First-principles data

formula, system, theory, remark, result
Al(CH3CH(CH2)CH3)2(CH3O) adsorbed on Al-terminated Al3Ta(110), -, RPBE//rev-vdW-DF2, "the same calculation in rev-vdW-DF2 missed its lab check; a bond is so stretched that an adsorbate may be little more than its pieces; some starts fell apart, so it may be short-lived", "surface binding energy of the adsorbate, E_b (negative if bound) -0.74 eV; formation energy taking Al(s), CH4(g), H2O(g) and H2(g) as the reference states 6.29 eV"
Si2Cl6 adsorbed on bare TiN(100), "coverage 0.86 per nm², intact", rev-vdW-DF2, "the same calculation in r2SCAN+rVV10 missed its lab check; partly dissociated, with a bond stretched by over 18%", "adsorption energy, negative when adsorption is favourable -2.85 eV"
"Hf(OMe)4 adsorbed on Si(100)-(2×1), with one OH and one H on each dimer, and every OH on the same side of the row", "coverage 0.85 per nm², intact", r2SCAN+rVV10, "not checked against measurements; counts from the monomer, though the vapour can be largely dimers", "adsorption energy, negative when adsorption is favourable -1.29 eV"
H2 adsorbed on PF3-precovered Ir(111) with 2.9 PF3 per nm², 1.03 nm² surface supercell, optB88-vdW//rev-vdW-DF2, the same calculation in rev-vdW-DF2 missed its lab check on clean surfaces, "surface binding energy of the adsorbate, E_b (negative if bound) -0.14 eV; change in adsorption energy relative to the clean surface (positive = weaker binding) -0.08 eV"
ZrCl4 adsorbed on amorphous SiO2 with 4.1 Si-CH3 per nm², "coverage 0.69 per nm², intact", r2SCAN+rVV10, "not checked against measurements; one small patch, and a learned potential made the glass; at best metastable, as a reacted form is lower in r2SCAN+rVV10", "adsorption energy, negative when adsorption is favourable -0.94 eV"
adsorbed CF4 on clean CoSi2(111) with a Si–Co–Si triple layer as the outermost layer, "adsorbed as the whole molecule, 0.91 per square nanometre", rev-vdW-DF2, not checked against measurements, "adsorption energy, negative when adsorption is favourable -0.14 eV"
"GeH4/β-Ga2O3(010) adsorption system, bare surface", "adsorbed as the whole molecule, 0.73 per square nanometre", HSE06-D3//r2SCAN+rVV10, "not checked against measurements; the surface is metastable, as it has a lower form; at best metastable, as a reacted form is lower in r2SCAN+rVV10", "adsorption energy, negative when adsorption is favourable -0.72 eV"
CH3OH on the (110) surface of molybdenum precovered with 6.2 bromine atoms per nm², 1.12 nm² surface supercell, RPBE//rev-vdW-DF2, the same calculation in rev-vdW-DF2 missed its lab check on clean surfaces, "surface binding energy of the adsorbate, E_b (negative if bound) -0.04 eV; change in adsorption energy relative to the clean surface (positive = weaker binding) 0.24 eV"
fluorinated α-Al2O3(0001) (15.3 bridging F/nm²) with adsorbed Cl2, "adsorbed as the whole molecule, 0.73 per square nanometre", RPBE-D3//r2SCAN+rVV10, not checked against measurements, "adsorption energy, negative when adsorption is favourable -0.18 eV"
"O2 adsorbed on θ-TaN(0001), with a full layer of NH in the places of the next N", "coverage 1.12 per nm², intact", vdW-DF2, not checked against measurements; an idealized termination, "adsorption energy, negative when adsorption is favourable -0.47 eV"
"aniline adsorbed on aminated monoclinic HfO2(001), with 3.8 bridging NH2 and 3.8 bridging OH per nm²", "adsorbed as the whole molecule, 0.95 per square nanometre", RPA@PBEsol//r2SCAN+rVV10, "not checked against measurements; the surface is metastable, as it has a lower form", "adsorption energy, negative when adsorption is favourable -0.87 eV"
HI adsorbed on Ni/Si-terminated NiSi(111), -, RPBE//rev-vdW-DF2, "the same calculation in rev-vdW-DF2 missed its lab check; some starts fell apart, so it may be short-lived", "surface binding energy of the adsorbate, E_b (negative if bound) 0.06 eV"
C6H6* on Si-terminated C54-TiSi2(111) precovered with 17.6 Si*/nm², 1.82 nm² surface supercell, r2SCAN+rVV10//rev-vdW-DF2, the same calculation in rev-vdW-DF2 missed its lab check on clean surfaces; the layer is metastable, "surface binding energy of the adsorbate, E_b (negative if bound) -0.46 eV"
"atomic H adsorbed on bare tetragonal SrTiO3(001), SrO-ended", coverage of 0.83 × 10¹⁴ cm⁻², r2SCAN+rVV10, "not checked against measurements; a self-trapped state could be lower; the gap nearly closes, so it's sensitive to the cell and method; the real surface's reconstruction is left out; a bond of the surface opens", "adsorption energy, negative when adsorption is favourable -2.15 eV; adsorption energy per half H2 molecule consumed, free H2 as reference 0.18 eV"
Pt(MeCp)Me3 adsorbed on bare MgO(100), "adsorbed as the whole molecule, 0.71 per square nanometre", RPBE-D3//r2SCAN+rVV10, not checked against measurements, "adsorption energy, negative when adsorption is favourable -1.04 eV"
"SiMe3(OMe) adsorbed on hydroxylated monoclinic ZrO2(-111), with 4.5 bridging OH per nm²", "adsorbed as the whole molecule, 0.75 per square nanometre", RPBE-D3//r2SCAN+rVV10, not checked against measurements; a bond of the surface opens, "adsorption energy, negative when adsorption is favourable -0.95 eV"
Ta(NMe2)5 adsorbed on bare Ru(0001), "adsorbed as the whole molecule, 0.99 per square nanometre", rev-vdW-DF2, "the same calculation in r2SCAN+rVV10 missed its lab check; at best metastable, as a reacted form is lower in r2SCAN+rVV10", "adsorption energy, negative when adsorption is favourable -1.78 eV"
"Si2H6 on an initially clean TiO2(101) surface, anatase polymorph", "adsorbed as the whole molecule, 0.86 per square nanometre", r2SCAN+rVV10, "not checked against measurements; at best metastable, as a reacted form is lower in r2SCAN+rVV10", "adsorption energy, negative when adsorption is favourable -0.58 eV"
SiCl2* on Si-terminated tetragonal MoSi2(112) with N* preadsorbed at 7.3 nm⁻², 1.24 nm² surface supercell, r2SCAN+rVV10//rev-vdW-DF2, the same calculation in rev-vdW-DF2 missed its lab check on clean surfaces; the surface itself rearranges; the layer has a lower arrangement that the search missed; may include a further rebuilding of the surface, "surface binding energy of the adsorbate, E_b (negative if bound) -2.09 eV; change in adsorption energy relative to the clean surface (positive = weaker binding) 0.42 eV"
"octafluorocyclobutane adsorbed on 4H-SiC(0001), with one H on each top Si atom", "adsorbed as the whole molecule, 1.02 per square nanometre", r2SCAN+rVV10, not checked against measurements, "adsorption energy, negative when adsorption is favourable -0.26 eV"
InMe3 adsorbed on amorphous Si3N4 with 4.3 NH2 and 4.3 NH per nm², "adsorbed as the whole molecule, 0.86 per square nanometre", r2SCAN+rVV10, "not checked against measurements; one small patch, and a learned potential made the glass; the surface is metastable, as it has a lower form; at best metastable, as a reacted form is lower in r2SCAN+rVV10", "adsorption energy, negative when adsorption is favourable -1.26 eV"
pyridine adsorbed on bare monoclinic WO3(001), "adsorbed as the whole molecule, 0.92 per square nanometre", r2SCAN+rVV10, -, "adsorption energy, negative when adsorption is favourable -1.59 eV"
SiH2(NEt2)2 adsorbed on bare W(110), "adsorbed as the whole molecule, 0.67 per square nanometre", rev-vdW-DF2, "the same calculation in r2SCAN+rVV10 missed its lab check; at best metastable, as a reacted form is lower in r2SCAN+rVV10", "adsorption energy, negative when adsorption is favourable -3.54 eV"
HCHO adspecies on the Al termination of CuAl2(001) (theta phase), -, optB88-vdW//rev-vdW-DF2, the same calculation in rev-vdW-DF2 missed its lab check, "surface binding energy of the adsorbate, E_b (negative if bound) -2.63 eV; formation energy taking CH4(g), H2O(g) and H2(g) as reference states -0.36 eV"